Calculations on trigonal Fe$_8$NiPt (P3m1) with r²SCAN yield a net spin moment of 2.38 Bohr magnetons per atom.

Calculations on orthorhombic Cl$_2$CuH$_4$O$_2$ (Pmna) with rev-vdW-DF2 yield a net spin moment of 0.11 Bohr magnetons per atom.

Calculations on trigonal Se$_8$Sn$_3$V (P$\bar{3}$m1) with HSE06+D3(BJ) yield a net spin moment of 0.08 Bohr magnetons per atom.

Calculations on Ag3Mn3VS8 (R-3m) (+1.5% biaxial strain in the (0001) plane, other dimensions held) with r²SCAN yield a net spin moment of 0.87 Bohr magnetons per atom.